Simulation summary

With r2SCAN with the RPA's correction, we obtain for a neutral oxygen vacancy in CoAl2O4 in Fd-3m an oxygen vacancy energy E_vac with the random-phase approximation (RPA) correction of 6.59 eV.

With r2SCAN with the RPA's correction, we obtain for a neutral oxygen vacancy in NbO in Pm-3m an oxygen vacancy energy E_vac with the random-phase approximation (RPA) correction of 5.97 eV.

Calculations on a neutral oxygen vacancy in SrCa2O3 in P-3m1 with r2SCAN with the RPA's correction yield an oxygen vacancy energy E_vac with the random-phase approximation (RPA) correction of 7.24 eV.

Calculations on a neutral oxygen vacancy in tetragonal BaMoO4 with r2SCAN with the RPA's correction yield an oxygen vacancy energy E_vac with the random-phase approximation (RPA) correction of 5.00 eV.

Calculations on a neutral oxygen vacancy in K2Ga4O7 in P-31m with r2SCAN+rVV10 with the RPA's correction yield an oxygen vacancy energy E_vac with the random-phase approximation (RPA) correction of 4.94 eV.

With r2SCAN with the RPA's correction, we obtain for a neutral O vacancy in spinel ZnGa2O4 in Fd-3m an oxygen vacancy energy E_vac with the random-phase approximation (RPA) correction of 5.50 eV.

Calculations on a neutral oxygen vacancy in ScSnO2 in R-3m with r2SCAN with the RPA's correction yield an oxygen vacancy energy E_vac with the random-phase approximation (RPA) correction of 5.15 eV.

With r2SCAN with the RPA's correction, we obtain for a neutral oxygen vacancy in Ca2BiO2(AsO4) in Cmc21 an oxygen vacancy energy E_vac with the random-phase approximation (RPA) correction of 3.26 eV.

With r2SCAN with the RPA's correction, we obtain for a neutral O vacancy in Ba2YMoO6 in Fm-3m an oxygen vacancy energy E_vac with the random-phase approximation (RPA) correction of 5.79 eV.

With r2SCAN with the RPA's correction, we obtain for a neutral oxygen vacancy in rutile SnO2 in P42/mnm an oxygen vacancy energy E_vac with the random-phase approximation (RPA) correction of 4.90 eV.

Calculations on a neutral oxygen vacancy in ZrGe2O6 in P-31m with r2SCAN with the RPA's correction yield an oxygen vacancy energy E_vac with the random-phase approximation (RPA) correction of 5.33 eV.

Calculations on a neutral oxygen vacancy in RuNbO4 in I41md with r2SCAN+rVV10 with the RPA's correction yield an oxygen vacancy energy E_vac with the random-phase approximation (RPA) correction of 4.32 eV.

With r2SCAN with the RPA's correction, we obtain for a neutral O vacancy in LiTaO2 in P63/mmc an oxygen vacancy energy E_vac with the random-phase approximation (RPA) correction of 6.01 eV.

Calculations on a neutral O vacancy in scheelite SrWO4 in I41/a with r2SCAN with the RPA's correction yield an oxygen vacancy energy E_vac with the random-phase approximation (RPA) correction of 5.56 eV.

With r2SCAN+U with the RPA's correction, we obtain for a neutral O vacancy in NiGeO3 in R-3 an oxygen vacancy energy E_vac with the random-phase approximation (RPA) correction of 5.02 eV.

With r2SCAN with the RPA's correction, we obtain for a neutral oxygen vacancy in RuO2 in P42/mnm an oxygen vacancy energy E_vac with the random-phase approximation (RPA) correction of 3.79 eV.